G0W0 with the Bethe-Salpeter equation (from r2SCAN) run on AlSi2B4O5N4(OH) (P-1) finished: lowest direct exciton energy (G0W0+BSE) = 5.70 eV, computed electron–hole binding energy counted in the optical gap E_opt = 1.28 eV
G0W0 with the Bethe-Salpeter equation (from r2SCAN) run on TlBaHfTaO6 (F-43m) finished: lowest direct exciton energy (G0W0+BSE) = 3.60 eV, computed electron–hole binding energy counted in the optical gap E_opt = 0.20 eV
G0W0 with the Bethe-Salpeter equation (from r2SCAN) run on Sr4YBi2AlO12 (P-1) finished: lowest direct exciton energy (G0W0+BSE) = 3.14 eV, computed electron–hole binding energy counted in the optical gap E_opt = 0.49 eV
G0W0 with the Bethe-Salpeter equation (from r2SCAN) run on tin sesquioxide (R-3) finished: lowest direct exciton energy (G0W0+BSE) = 3.95 eV, computed electron–hole binding energy counted in the optical gap E_opt = 0.32 eV
G0W0 with the Bethe-Salpeter equation (from r2SCAN) run on KNaS4 (I-42d) finished: lowest direct exciton energy (G0W0+BSE) = 2.85 eV, computed electron–hole binding energy counted in the optical gap E_opt = 1.13 eV
G0W0 with the Bethe-Salpeter equation (from r2SCAN) run on Li2Mg5In2O9 (lithium magnesium indium oxide) (Cm) finished: lowest direct exciton energy (G0W0+BSE) = 5.34 eV, computed electron–hole binding energy counted in the optical gap E_opt = 0.39 eV
G0W0 with the Wannier-Mott model (from r2SCAN) run on InAl2As3 (indium aluminum arsenide) (Cc) finished: lowest direct exciton energy (G0W0+BSE) = 2.24 eV
G0W0 with the Wannier-Mott model (from r2SCAN) run on Ac2MgHfS6 (P21/c) (remark: with the binding by the Wannier-Mott model) finished: lowest direct exciton energy (G0W0+BSE) = 3.50 eV
G0W0 with the Wannier-Mott model (from r2SCAN) run on LiIn5Se8 (lithium indium selenide) (F-43m) finished: lowest direct exciton energy (G0W0+BSE) = 0.90 eV
G0W0 with the Bethe-Salpeter equation (from r2SCAN) run on Ca3Cd2O5 (Immm) finished: lowest direct exciton energy (G0W0+BSE) = 3.10 eV, computed electron–hole binding energy counted in the optical gap E_opt = 0.23 eV
G0W0 with the Bethe-Salpeter equation (from r2SCAN) run on CsAlTe2 (cesium aluminum telluride) (C2/c) finished: lowest direct exciton energy (G0W0+BSE) = 3.17 eV, computed electron–hole binding energy counted in the optical gap E_opt = 0.70 eV